| crystal | space group | system | theory | remark | result |
|---|---|---|---|---|---|
| rhombohedral Li4SrAs2 | R-3m | (11-20) slab, thickness t = 6.6 Å | HSE06 | - | ionization potential 4.18 eV |
| Cu3Au-type MnNi3 | - | gallium on the nickel site, 1 out of 24 | PBEsol | doubtful | net spin moment of the cell 35.54 μB |
| V2WSi6 | C222 | - | r2SCAN | - | density of states within about 0.2 eV of the Fermi level 0.427 states/eV per atom |
| β-MoSi2 | P6222 | Pd substituting for Si, 1 in 18 | SCAN+rVV10 | doubtful: it includes the strain energy of another functional's geometry | substitution energy 0.90 eV |